Computed values

| Compound | Case | Functional | Remark | Result |
|---|---|---|---|---|
| chromium atom replacing aluminum at the Σ3 [1$\bar{1}$0](111) symmetric tilt grain boundary in RuAl of CsCl type | 1 solute atom per 0.62 nm² | PBEsol | not checked against measurements | ΔE$_{seg}$ for the lowest-energy segregation site, bulk RuAl substitutional reference (negative = attractive) 0.00 eV |
| RuAl(110)/O-terminated α-quartz SiO$_2$(0001) coincidence interface with Mg substituted on Ru sites | area per solute 1.26 nm², supercell with 10:6 surface cells, rotation angle 0°, in-plane strains in SiO$_2$ of 1.1% and -1% | r2SCAN | not checked against measurements; an idealized interface, with no sites tried inside the SiO2; the partner has distorted; may not be fully relaxed; the host has moments that may be an artifact; the interface was relaxed in a higher electronic state | ΔE$_{seg}$ for the lowest-energy segregation site, bulk RuAl substitutional reference (negative = attractive) -3.18 eV |
| Al substituting for Ru at the coincidence interface of RuAl(110) with N-terminated TiN(111) | substituting on the most open Ru site, one antisite atom per 1.64 nm², matched at 13:21 surface cells, rotated by 11.3°, TiN strained by 1.7% and -1.2% | r2SCAN | not checked against measurements; an idealized interface, with no sites tried inside the TiN | segregation energy relative to a substitutional site in bulk RuAl (negative = favorable segregation) -0.10 eV |